DFT results

When In2Ga6As2Bi3Sb3 (C2) is calculated with BLYP (remark: doubtful: it includes the strain energy of another functional's geometry), the ΔE_mix vs. Pmm2 InGa3AsSb3 and Pmm2 InGa3AsBi3 is 4.127 meV/atom.